Calculated properties

DFT-PBEsol gives PdCo$_{3}$ [Imm2] (-3% uniaxial deformation along [100]) a longest center-to-vertex distance in the Pd coordination polyhedron of 2.569 Å and a strain averaged over the two transverse directions of 0.871 %.
PET-MAD-S 1.6 (machine-learned potential) gives Pb$_{4}$C$_{3}$Ge [Amm2] a lowest optical-branch frequency at the BZ center (negative for an imaginary mode) of 35.53 1/cm.